Simulation summary

| crystal | symmetry | system | method | remark | result |
|---|---|---|---|---|---|
| bare W(110) | - | band of the bend of CH bonded to two C and three W (mixed with the bend of CH bonded to two C and W; the highest in wavenumber of 3 such; one mode per cell) at the reacting site after the step RuCp2 → Ru(C5H5)* + C5H5*, 1.1 nm² cell | rev-vdW-DF2 | such values missed their lab check in r2SCAN+rVV10; the product may have lower forms | harmonic wavenumber 1165 cm^-1 |
| Rh | No. 225 | in shear on (110) along [1-10], other stresses relaxed | DFT (r2SCAN) | run without spin, though a magnetic state lies lower at the highest stress; past the first instability in r2SCAN | deformation energy (17.5% strain in shear) 150.2 meV atom⁻¹; deformation energy (21% strain in shear) 207.3 meV atom⁻¹; deformation energy (22.5% strain in shear) 232.5 meV atom⁻¹; deformation energy (24.5% strain in shear) 267.3 meV atom⁻¹; deformation energy (28% strain in shear) 325.3 meV atom⁻¹ |
| solid C12H28GeN2S2Te (SMILES CN(C)CC(C)(C)[S][Ge]1([Te-])[S]C(C)(C)C[N+]1(C)C) | - | molecular crystal, space group P21/c, 4 formula units per primitive cell | PBE0-D4//rev-vdW-DF2 | the same calculation in rev-vdW-DF2 missed its lab check on differences between like compounds | ΔE_sub (static, no vibrations) 126.7 kJ mol⁻¹; enthalpy of sublimation at 298 K, estimated as the static sublimation energy minus 2RT 121.8 kJ mol⁻¹; D4 contribution to ΔE_sub (static) 123.1 kJ mol⁻¹ |
| an As vacancy near the interface of Al2O3 on As-terminated In0.5Ga0.5As(001) | - | 3.8 Å into the In0.5Ga0.5As from interface 1, the upper As-terminated (001) face of In0.5Ga0.5As against Al2O3, at a site bonded to 2 Ga + 2 In | TASK | one site in one model; shallow levels aren't counted; the defect moves or rebonds away from this site; includes a wider rearrangement of the stack | charge state with minimum formation energy at the In₀.₅Ga₀.₅As VBM 1 e; stable charge state at the CBM of In₀.₅Ga₀.₅As -3 e |